{"compound": "gas-phase reaction [Ag(OtBu)]2 → 2 Ag(OtBu)", "method": "a collision-limit estimate on ωB97M(2)//PBE0-D3(BJ)", "remark": "not checked against measurements", "log10 of an upper bound on the high-pressure rate constant in s⁻¹ at 200 °C": -2.1, "log10 of an upper bound on the high-pressure rate constant in s⁻¹ at 300 °C": 1.7, "log10 of an upper bound on the high-pressure rate constant in s⁻¹ at 400 °C": 4.3}
{"compound": "gas-phase reaction P(NMe2) → P + NMe2", "method": "a collision-limit estimate on ωB97M-V//PBE0-D3(BJ)", "remark": "not checked against measurements", "log10 of an upper bound on the high-pressure rate constant in s⁻¹ at 200 °C": -15.2, "log10 of an upper bound on the high-pressure rate constant in s⁻¹ at 300 °C": -9.5, "log10 of an upper bound on the high-pressure rate constant in s⁻¹ at 400 °C": -5.6}
{"compound": "gas-phase reaction Co(thd)2 → Co(thd) + thd", "system": "thd: 2,2,6,6-tetramethyl-3,5-heptanedionato", "method": "a collision-limit estimate on ωB97M(2)//PBE0-D3(BJ)", "remark": "not checked against measurements", "log10 of an upper bound on the high-pressure rate constant in s⁻¹ at 200 °C": -26.6, "log10 of an upper bound on the high-pressure rate constant in s⁻¹ at 300 °C": -18.1, "log10 of an upper bound on the high-pressure rate constant in s⁻¹ at 400 °C": -12.2}
{"compound": "gas-phase reaction BMe2I → BMe2 + I", "method": "a collision-limit estimate on ωB97M(2)//PBE0-D3(BJ)", "remark": "not checked against measurements", "log10 of an upper bound on the high-pressure rate constant in s⁻¹ at 200 °C": -23.1, "log10 of an upper bound on the high-pressure rate constant in s⁻¹ at 300 °C": -16.1, "log10 of an upper bound on the high-pressure rate constant in s⁻¹ at 400 °C": -11.3}
{"compound": "gas-phase reaction Li(OtBu) → Li + OtBu", "method": "a collision-limit estimate on ωB97M(2)//PBE0-D3(BJ)", "remark": "not checked against measurements", "log10 of an upper bound on the high-pressure rate constant in s⁻¹ at 200 °C": -25.1, "log10 of an upper bound on the high-pressure rate constant in s⁻¹ at 300 °C": -17.8, "log10 of an upper bound on the high-pressure rate constant in s⁻¹ at 400 °C": -12.7}
{"compound": "gas-phase reaction BiH2(SMe) → BiH2 + SMe", "method": "a collision-limit estimate on ωB97M(2)//PBE0-D3(BJ)", "remark": "not checked against measurements", "log10 of an upper bound on the high-pressure rate constant in s⁻¹ at 200 °C": -5.2, "log10 of an upper bound on the high-pressure rate constant in s⁻¹ at 300 °C": -1.3, "log10 of an upper bound on the high-pressure rate constant in s⁻¹ at 400 °C": 1.5}
{"compound": "gas-phase reaction [Cu(Me-amd)]2 → 2 Cu(Me-amd)", "system": "Me-amd: N,N'-dimethylacetamidinato", "method": "a collision-limit estimate on ωB97M(2)//PBE0-D3(BJ)", "remark": "not checked against measurements", "log10 of an upper bound on the high-pressure rate constant in s⁻¹ at 200 °C": -27.8, "log10 of an upper bound on the high-pressure rate constant in s⁻¹ at 300 °C": -19.2, "log10 of an upper bound on the high-pressure rate constant in s⁻¹ at 400 °C": -13.2}
{"compound": "gas-phase reaction Sn(iPrCp)2 → Sn(iPrCp) + iPrCp", "method": "a collision-limit estimate on r²SCAN-D4//PBE0-D3(BJ)", "remark": "not checked against measurements", "log10 of an upper bound on the high-pressure rate constant in s⁻¹ at 200 °C": -6.1, "log10 of an upper bound on the high-pressure rate constant in s⁻¹ at 300 °C": -1.3, "log10 of an upper bound on the high-pressure rate constant in s⁻¹ at 400 °C": 2.1}
{"compound": "gas-phase reaction WF3(OH)3 → WF2(OH)3 + F", "method": "a collision-limit estimate on CCSD(T)//PBE0-D3(BJ)", "remark": "not checked against measurements", "log10 of an upper bound on the high-pressure rate constant in s⁻¹ at 200 °C": -32.2, "log10 of an upper bound on the high-pressure rate constant in s⁻¹ at 300 °C": -23.5, "log10 of an upper bound on the high-pressure rate constant in s⁻¹ at 400 °C": -17.4}
{"compound": "gas-phase reaction V(nPr)Cl3 → VCl3 + nPr", "method": "a collision-limit estimate on r²SCAN-D4//PBE0-D3(BJ)", "remark": "not checked against measurements", "log10 of an upper bound on the high-pressure rate constant in s⁻¹ at 200 °C": -0.2, "log10 of an upper bound on the high-pressure rate constant in s⁻¹ at 300 °C": 3.2, "log10 of an upper bound on the high-pressure rate constant in s⁻¹ at 400 °C": 5.6}
{"compound": "gas-phase reaction PbI2 → PbI + I", "method": "a collision-limit estimate on ωB97M(2)//PBE0-D3(BJ)", "remark": "not checked against measurements; spin-orbit coupling is treated only roughly", "log10 of an upper bound on the high-pressure rate constant in s⁻¹ at 200 °C": -8.3, "log10 of an upper bound on the high-pressure rate constant in s⁻¹ at 300 °C": -4.1, "log10 of an upper bound on the high-pressure rate constant in s⁻¹ at 400 °C": -1.2}
{"compound": "gas-phase reaction VO(NEtMe)3 → VO(NEtMe)2 + NEtMe", "method": "a collision-limit estimate on PBE0-D3(BJ)", "remark": "not checked against measurements", "log10 of an upper bound on the high-pressure rate constant in s⁻¹ at 200 °C": -8.3, "log10 of an upper bound on the high-pressure rate constant in s⁻¹ at 300 °C": -3.2, "log10 of an upper bound on the high-pressure rate constant in s⁻¹ at 400 °C": 0.4}
{"compound": "gas-phase reaction Hf(nPr)Cl3 → HfCl3 + nPr", "method": "a collision-limit estimate on ωB97M(2)//PBE0-D3(BJ)", "remark": "not checked against measurements", "log10 of an upper bound on the high-pressure rate constant in s⁻¹ at 200 °C": -15.0, "log10 of an upper bound on the high-pressure rate constant in s⁻¹ at 300 °C": -9.0, "log10 of an upper bound on the high-pressure rate constant in s⁻¹ at 400 °C": -4.8}
{"compound": "the gas-phase reaction [V(OH)4]2 → 2 V(OH)4", "method": "a collision-limit estimate on ωB97M(2)//PBE0-D3(BJ)", "remark": "not checked against measurements; a ground state's spin is unsure", "log10 of an upper bound on the high-pressure rate constant in s⁻¹ at 200 °C": 9.2, "log10 of an upper bound on the high-pressure rate constant in s⁻¹ at 300 °C": 11.2, "log10 of an upper bound on the high-pressure rate constant in s⁻¹ at 400 °C": 12.5}
{"compound": "gas-phase reaction Ru(dmbd)(CO)3 → Ru(CO)3 + dmbd", "system": "dmbd: 2,3-dimethylbutadiene", "method": "a collision-limit estimate on ωB97M-V//PBE0-D3(BJ)", "remark": "not checked against measurements", "log10 of an upper bound on the high-pressure rate constant in s⁻¹ at 200 °C": -10.4, "log10 of an upper bound on the high-pressure rate constant in s⁻¹ at 300 °C": -5.0, "log10 of an upper bound on the high-pressure rate constant in s⁻¹ at 400 °C": -1.3}
{"compound": "gas-phase reaction SiCl3(OiPr) → SiCl3 + OiPr", "method": "a collision-limit estimate on r²SCAN-D4//PBE0-D3(BJ)", "remark": "not checked against measurements", "log10 of an upper bound on the high-pressure rate constant in s⁻¹ at 200 °C": -31.2, "log10 of an upper bound on the high-pressure rate constant in s⁻¹ at 300 °C": -22.3, "log10 of an upper bound on the high-pressure rate constant in s⁻¹ at 400 °C": -16.0}
{"compound": "gas-phase reaction TaCl4(Me-amd) → TaCl4 + Me-amd", "system": "Me-amd: N,N'-dimethylacetamidinato", "method": "a collision-limit estimate on PBE0-D3(BJ)", "remark": "not checked against measurements", "log10 of an upper bound on the high-pressure rate constant in s⁻¹ at 200 °C": -21.5, "log10 of an upper bound on the high-pressure rate constant in s⁻¹ at 300 °C": -14.3, "log10 of an upper bound on the high-pressure rate constant in s⁻¹ at 400 °C": -9.2}
{"compound": "gas-phase reaction HfCl(NMe2)3 → HfCl(NMe2)2 + NMe2", "method": "a collision-limit estimate on ωB97M-V//PBE0-D3(BJ)", "remark": "not checked against measurements", "log10 of an upper bound on the high-pressure rate constant in s⁻¹ at 200 °C": -24.2, "log10 of an upper bound on the high-pressure rate constant in s⁻¹ at 300 °C": -16.4, "log10 of an upper bound on the high-pressure rate constant in s⁻¹ at 400 °C": -11.0}
{"compound": "the gas-phase reaction InMe2(acac) → InMe2 + acac", "system": "acac: acetylacetonato", "method": "a collision-limit estimate on CCSD(T)//PBE0-D3(BJ)", "remark": "not checked against measurements", "log10 of an upper bound on the high-pressure rate constant in s⁻¹ at 200 °C": -23.7, "log10 of an upper bound on the high-pressure rate constant in s⁻¹ at 300 °C": -15.9, "log10 of an upper bound on the high-pressure rate constant in s⁻¹ at 400 °C": -10.5}
{"compound": "gas-phase reaction [AlH2Me]2 → 2 AlH2Me", "method": "a collision-limit estimate on CCSD(T)//PBE0-D3(BJ)", "remark": "not checked against measurements", "log10 of an upper bound on the high-pressure rate constant in s⁻¹ at 200 °C": 1.9, "log10 of an upper bound on the high-pressure rate constant in s⁻¹ at 300 °C": 4.7, "log10 of an upper bound on the high-pressure rate constant in s⁻¹ at 400 °C": 6.6}
{"compound": "gas-phase reaction BiMe2(NHMe) → BiMe2 + NHMe", "method": "a collision-limit estimate on PBE0-D3(BJ)", "remark": "not checked against measurements", "log10 of an upper bound on the high-pressure rate constant in s⁻¹ at 200 °C": -2.8, "log10 of an upper bound on the high-pressure rate constant in s⁻¹ at 300 °C": 1.0, "log10 of an upper bound on the high-pressure rate constant in s⁻¹ at 400 °C": 3.6}
{"compound": "gas-phase reaction Mo(MeCp)(CO)2(NO) → Mo(MeCp)(CO)(NO) + CO", "method": "a collision-limit estimate on ωB97M-V//PBE0-D3(BJ)", "remark": "not checked against measurements", "log10 of an upper bound on the high-pressure rate constant in s⁻¹ at 200 °C": -3.9, "log10 of an upper bound on the high-pressure rate constant in s⁻¹ at 300 °C": -0.1, "log10 of an upper bound on the high-pressure rate constant in s⁻¹ at 400 °C": 2.6}
{"compound": "gas-phase reaction ZnMe(NEtMe) → ZnMe + NEtMe", "method": "a collision-limit estimate on ωB97M-V//PBE0-D3(BJ)", "remark": "not checked against measurements", "log10 of an upper bound on the high-pressure rate constant in s⁻¹ at 200 °C": -13.8, "log10 of an upper bound on the high-pressure rate constant in s⁻¹ at 300 °C": -8.1, "log10 of an upper bound on the high-pressure rate constant in s⁻¹ at 400 °C": -4.2}
{"compound": "gas-phase reaction GaH2(OEt) → GaH(OEt) + H", "method": "a collision-limit estimate on PBE0-D3(BJ)", "remark": "not checked against measurements", "log10 of an upper bound on the high-pressure rate constant in s⁻¹ at 200 °C": -18.3, "log10 of an upper bound on the high-pressure rate constant in s⁻¹ at 300 °C": -12.1, "log10 of an upper bound on the high-pressure rate constant in s⁻¹ at 400 °C": -7.8}
{"compound": "gas-phase reaction S(NH2)2 → S(NH2) + NH2", "method": "a collision-limit estimate on CCSD(T)//PBE0-D3(BJ)", "remark": "not checked against measurements", "log10 of an upper bound on the high-pressure rate constant in s⁻¹ at 200 °C": -8.4, "log10 of an upper bound on the high-pressure rate constant in s⁻¹ at 300 °C": -3.7, "log10 of an upper bound on the high-pressure rate constant in s⁻¹ at 400 °C": -0.4}
{"compound": "the gas-phase reaction ZnPh2 → ZnPh + Ph", "method": "a collision-limit estimate on PBE0-D3(BJ)", "remark": "not checked against measurements", "log10 of an upper bound on the high-pressure rate constant in s⁻¹ at 200 °C": -17.2, "log10 of an upper bound on the high-pressure rate constant in s⁻¹ at 300 °C": -10.7, "log10 of an upper bound on the high-pressure rate constant in s⁻¹ at 400 °C": -6.2}
{"compound": "gas-phase reaction ReCp(C2Me2)(CO)2 → ReCp(C2Me2)(CO) + CO", "system": "C2Me2: 2-butyne", "method": "a collision-limit estimate on ωB97M-V//PBE0-D3(BJ)", "remark": "not checked against measurements", "log10 of an upper bound on the high-pressure rate constant in s⁻¹ at 200 °C": 4.7, "log10 of an upper bound on the high-pressure rate constant in s⁻¹ at 300 °C": 7.1, "log10 of an upper bound on the high-pressure rate constant in s⁻¹ at 400 °C": 8.8}
{"compound": "gas-phase reaction TiF4(NHMe2) → TiF4 + HNMe2", "method": "a collision-limit estimate on ωB97M-V//PBE0-D3(BJ)", "remark": "not checked against measurements", "log10 of an upper bound on the high-pressure rate constant in s⁻¹ at 200 °C": 8.0, "log10 of an upper bound on the high-pressure rate constant in s⁻¹ at 300 °C": 9.7, "log10 of an upper bound on the high-pressure rate constant in s⁻¹ at 400 °C": 10.9}
{"compound": "gas-phase reaction AsCl2(NMe2) → AsCl2 + NMe2", "method": "a collision-limit estimate on r²SCAN-D4//PBE0-D3(BJ)", "remark": "not checked against measurements", "log10 of an upper bound on the high-pressure rate constant in s⁻¹ at 200 °C": -5.8, "log10 of an upper bound on the high-pressure rate constant in s⁻¹ at 300 °C": -1.5, "log10 of an upper bound on the high-pressure rate constant in s⁻¹ at 400 °C": 1.6}
{"compound": "gas-phase reaction Ni(CO)3(OH2) → Ni(CO)3 + H2O", "method": "a collision-limit estimate on r²SCAN-D4//PBE0-D3(BJ)", "remark": "not checked against measurements; at the collision or kT/h limit", "log10 of an upper bound on the high-pressure rate constant in s⁻¹ at 400 °C": 13.1}
{"compound": "gas-phase reaction Ge(iPr)4 → Ge(iPr)3 + iPr", "method": "a collision-limit estimate on PBE0-D3(BJ)", "remark": "not checked against measurements", "log10 of an upper bound on the high-pressure rate constant in s⁻¹ at 200 °C": -9.6, "log10 of an upper bound on the high-pressure rate constant in s⁻¹ at 300 °C": -4.2, "log10 of an upper bound on the high-pressure rate constant in s⁻¹ at 400 °C": -0.4}
{"compound": "the gas-phase reaction BMe2(O2CH) → BMe2 + O2CH", "method": "a collision-limit estimate on ωB97M(2)//PBE0-D3(BJ)", "remark": "not checked against measurements", "log10 of an upper bound on the high-pressure rate constant in s⁻¹ at 200 °C": -41.0, "log10 of an upper bound on the high-pressure rate constant in s⁻¹ at 300 °C": -30.3, "log10 of an upper bound on the high-pressure rate constant in s⁻¹ at 400 °C": -22.8}